Within DFT-PBEsol, rhombohedral LaPSSc in No. 160 is found to have an elastic modulus C$_{13}$ of 69.52 GPa, an elastic modulus C$_{33}$ of 143.3 GPa, an elastic modulus C$_{44}$ of 74.41 GPa, a direction-averaged Drude plasma frequency of 4.591 eV, an intraband plasma energy for polarisation parallel to the basal plane of 4.476 eV and a c-axis Drude plasma frequency of 4.813 eV.
Within DFT (LDA), Zn4SeTe3 in R3m is found to have an elastic modulus C$_{13}$ of 34.28 GPa, an elastic modulus C$_{33}$ of 107.4 GPa, an elastic modulus C$_{44}$ of 23.72 GPa, a Voigt-Reuss-Hill Poisson ratio ν$_{VRH}$ of 0.299, a longitudinal sound velocity v$_l$ (polycrystalline) of 4.038 km/s and a transverse elastic wave velocity in the polycrystal of 2.164 km/s.
tetragonal Sc$_2$ZnZr in No. 123 was studied in DFT-PBEsol, where its elastic modulus C$_{13}$ equals 63.07 GPa, its elastic modulus C$_{33}$ equals 105.3 GPa, its elastic modulus C$_{44}$ equals 61.03 GPa, its direction-averaged Drude plasma frequency equals 3.396 eV, its intraband plasma energy for polarisation parallel to the basal plane equals 3.594 eV and its c-axis Drude plasma frequency equals 2.960 eV.
YScCu in I4mm was studied in DFT-HSE06, where its elastic modulus C$_{13}$ equals 40.68 GPa, its elastic modulus C$_{33}$ equals 111.3 GPa, its elastic modulus C$_{44}$ equals 36.43 GPa, its Voigt-Reuss-Hill Poisson ratio ν$_{VRH}$ equals 0.256, its longitudinal sound velocity v$_l$ (polycrystalline) equals 4.824 km/s and its transverse elastic wave velocity in the polycrystal equals 2.763 km/s.
Within DFT-PBEsol, rhombohedral BeS$_3$SeZn$_3$ in No. 160 is found to have an elastic modulus C$_{13}$ of 45.35 GPa, an elastic modulus C$_{33}$ of 147.8 GPa, an elastic modulus C$_{44}$ of 33.76 GPa, a Voigt-Reuss-Hill Poisson ratio ν$_{VRH}$ of 0.291, a longitudinal sound velocity v$_l$ (polycrystalline) of 5.528 km/s and a transverse elastic wave velocity in the polycrystal of 2.999 km/s.
tetragonal Cu$_2$LaLuO$_2$Te$_2$ in No. 99 was studied in DFT-PBEsol, where its elastic modulus C$_{13}$ equals 56.72 GPa, its elastic modulus C$_{33}$ equals 96.66 GPa, its elastic modulus C$_{44}$ equals 8.46 GPa and its Voigt-Reuss-Hill Poisson ratio ν$_{VRH}$ equals 0.373.
rhombohedral AuBCa$_2$ in No. 160 was studied in DFT-PBEsol, where its elastic modulus C$_{13}$ equals 18.57 GPa, its elastic modulus C$_{33}$ equals 45.30 GPa, its elastic modulus C$_{44}$ equals 6.33 GPa, its direction-averaged Drude plasma frequency equals 3.991 eV, its intraband plasma energy for polarisation parallel to the basal plane equals 4.585 eV and its c-axis Drude plasma frequency equals 2.399 eV.
tetragonal GeHg$_2$Te$_4$ in No. 121 was studied in DFT-PBEsol, where its elastic modulus C$_{13}$ equals 21.64 GPa, its elastic modulus C$_{33}$ equals 32.33 GPa, its elastic modulus C$_{44}$ equals 18.76 GPa, its Voigt-Reuss-Hill Poisson ratio ν$_{VRH}$ equals 0.293, its longitudinal sound velocity v$_l$ (polycrystalline) equals 2.410 km/s and its transverse elastic wave velocity in the polycrystal equals 1.303 km/s.
Within DFT-PBEsol, SrMgNBr in R-3m is found to have an elastic modulus C$_{13}$ of 29.40 GPa, an elastic modulus C$_{33}$ of 119.4 GPa, an elastic modulus C$_{44}$ of 24.60 GPa, a Voigt-Reuss-Hill Poisson ratio ν$_{VRH}$ of 0.275, a longitudinal sound velocity v$_l$ (polycrystalline) of 4.842 km/s and a transverse elastic wave velocity in the polycrystal of 2.698 km/s.
tetragonal Al$_2$AuTi in No. 123 was studied in DFT-PBEsol, where its elastic modulus C$_{13}$ equals 94.01 GPa, its elastic modulus C$_{33}$ equals 205.9 GPa, its elastic modulus C$_{44}$ equals 81.01 GPa, its direction-averaged Drude plasma frequency equals 4.693 eV, its intraband plasma energy for polarisation parallel to the basal plane equals 4.505 eV and its c-axis Drude plasma frequency equals 5.050 eV.
Within DFT-PBEsol, tetragonal Ca$_2$CsP$_2$Rb in No. 99 is found to have an elastic modulus C$_{13}$ of 16.53 GPa, an elastic modulus C$_{33}$ of 38.93 GPa, an elastic modulus C$_{44}$ of 6.43 GPa, a Voigt-Reuss-Hill Poisson ratio ν$_{VRH}$ of 0.291, a longitudinal sound velocity v$_l$ (polycrystalline) of 3.647 km/s and a transverse elastic wave velocity in the polycrystal of 1.979 km/s.
Within DFT-PBEsol, tetragonal Ge$_2$O$_8$TaY in No. 119 is found to have an elastic modulus C$_{13}$ of 131.6 GPa, an elastic modulus C$_{33}$ of 452.6 GPa, an elastic modulus C$_{44}$ of 78.60 GPa, a Voigt-Reuss-Hill Poisson ratio ν$_{VRH}$ of 0.316, a longitudinal sound velocity v$_l$ (polycrystalline) of 6.998 km/s and a transverse elastic wave velocity in the polycrystal of 3.634 km/s.